Computed values

strontium gadolinium molybdenum oxide (Sr2GdMoO6) (space group P21/c), (010) surface by r2SCAN+U (remark: with the H2O split) → energy of adsorption of H2O at a metal or metalloid ion site -2.39 eV
ordered In0.75Al0.25As (space group P-43m) by r2SCAN+rVV10 → density ρ 5.23 g/cc, energy above the convex hull of competing phases 8 meV/atom, E_coh per atom 3.41 eV atom⁻¹
scandium indium telluride (Sc2InTe) (space group P63/mmc), (10-10) surface by r2SCAN+rVV10 → surface formation energy 0.71 J/m^2
Zn2GaO2N (space group Cmc21) by DFT (r2SCAN) → enthalpy of formation -1.30 eV atom⁻¹
thallium lead antimonide (Tl2PbSb) (space group Pbcm), (011) surface by r2SCAN+rVV10 (remark: perhaps lowered by a distortion) → surface formation energy 0.42 J/m^2
FeB (iron monoboride) (space group Cmcm), (111) surface by BEEF-vdW, on RPBE's structures → ΔE_ads of O* (DFT, BEEF-vdW) -0.55 eV
In7GaAs8 (space group F-43m) by r2SCAN+rVV10 → computed energy gap 0.11 eV
Na2AgSb (space group Cmcm) by DFT (r2SCAN) → shear modulus G 16 GPa, Young modulus 40 GPa
NiAgSn2 intermetallic (space group P-3m1), V_Sn^× center by DFT (r2SCAN) → ΔM_tot per vacancy 0.00 Bohr magnetons
In4Sb2O9 (space group Pbam) by DFT (r2SCAN) → bulk modulus 82 GPa
wolframite InTaO4 (space group P2/c) by PBEsol with ACBN0's U's → mean ACBN0 U_p of the most electronegative anion 8.4 eV
LaPd2Ga (space group Pna21) by DFT (r2SCAN) → enthalpy of formation -0.90 eV atom⁻¹